Computed values

We ran PBEsol on Ba2BN2I (R-3m) and found that its static permittivity is 9.0.